monoclinic Rb$_3$LaDy$_2$Te$_6$ (rubidium lanthanum dysprosium telluride) (C2/m); r2SCAN+rVV10; average Bader volume of Rb 29.8 Å³; average Bader volume of La 23.6 Å³; average Bader volume of Dy 18.2 Å³; average Bader volume of Te 50.8 Å³
Ta4Nb2Sn3C3 (C2/c); r²SCAN; Ta 5d partial density of states at the Fermi level per eV per Ta atom 0.51; Nb 4d partial density of states at the Fermi level per eV per Nb atom 0.59; Sn 5s partial density of states at the Fermi level per eV per Sn atom 0.041; Sn 5p partial density of states at the Fermi level per eV per Sn atom 0.19; C 2p partial density of states at the Fermi level per eV per C atom 0.090
orthorhombic intermetallic LaPd$_2$Au (Pmma); r²SCAN; unscreened free-electron (Drude) plasma energy 3.28 eV; minimum Drude plasma frequency over polarization directions 3.21 eV; lowest plasmon energy 9.89 eV; plasmonic quality factor −ε$_1$/ε$_2$ at 633 nm 0.06; percentage of solar radiation absorbed by an opaque slab 44 %; visible light transmittance of a 10 nm film 27 %
triclinic Cu$_3$La$_7$O$_{16}$SrZn (P1); r²SCAN; formation energy per atom -2.8 eV per atom
PdAuTe4 (C2/m); r2SCAN+rVV10; shortest Pd–Te bond length 2.69 angstrom; shortest Au–Te bond length 2.72 angstrom
tetragonal Ho$_2$O$_2$Sb (I4/mmm); r²SCAN (remark: metallic, and in good metals electrons carry most of the heat); Pugh's ratio B/G 2.22; longitudinal acoustic velocity 4.00 km s⁻¹; shear wave velocity 2.12 km s⁻¹; average elastic wave velocity v$_m$ 2.37 km s⁻¹; Debye temperature θ$_D$ 264 K; κ$_L$,min 0.64 W m⁻¹ K⁻¹
hexagonal intermetallic Ti$_2$IrPdAl$_2$ (P$\bar{6}$m2); r²SCAN; width of the photon-energy range with hyperbolic dispersion 0.00 eV; average interband ε₂ between 800 and 2500 nm 51
CuBi (Pmma); r2SCAN+rVV10; N(E$_F$) 0.29 per eV per atom
tetragonal LaPtAlGe$_2$ (lanthanum platinum aluminum germanide) (I4mm); r²SCAN; ρ × λ (worst axis) 21.6 ×10⁻¹⁶ Ω m²
Tl3Sc2SbS6 (C2/m); r2SCAN + SOC; hole-band spin splitting 0.00 meV; spin-splitting coefficient α$_{VB}$ 0.00 eV Å; conduction-band spin splitting 0.00 meV; linear spin-splitting coefficient of the conduction band 0.00 eV Å
AsO2 (P-1); HSE06; calculated direct band gap 4.94 eV; calculated band gap in the presence of spin-orbit coupling 4.68 eV
triclinic AlVO$_3$ (aluminum vanadium oxide) (P1); r2SCAN+U; average electron effective mass 3.00 mₑ